Q: What does r2SCAN+SOC give for BaCuSn3 in No. 107?
A: The density of states within about 0.2 eV of the Fermi level is 0.241 states/eV per atom.